Computed values

crystal & symmetry & method & remark & energy relative to the Cmcm phase [meV per atom] \\
\hline
InI & #194 & DFT (PBEsol) & - & 123.7 \\
rocksalt SnTe & - & DFT (LDA) & doubtful: it includes the strain energy of another functional's geometry & -41.95 \\